[r²SCAN+rVV10] SrCaMgP2 [Cmc21]: computed bandgap = 1.41 eV
[r²SCAN] thortveitite-type cadmium diarsenate: net magnetization = 0.00 μ_B/atom
[the RPA on formation and cohesion (on r²SCAN's orbitals)] As₂Ca₄S [I4̄2d] (remark: from grey As): E_f (RPA) = -1.59 eV/atom
[r²SCAN] F₅GaMg [C222₁]: mass density = 4.09 g/cc, energy relative to competing phases = 17 meV per atom, cohesive energy = 4.56 eV/atom
[r²SCAN+rVV10] Ca₃I₈K₂ [C2/m]: net magnetization = 0.00 μ_B/atom
[r²SCAN] (1 0 0) In₃NbRh₄ surface [I4/mmm]: E_surf = 1.65 J m-2
[diffusion Monte Carlo on cohesion (with LDA's fixed nodes)] calcium ferrite-type CaAl₂O₄ [Pnma]: DMC cohesive energy = 6.244 eV/atom
[r²SCAN] H₆NiSr [R3̄m]: compression modulus = 40 GPa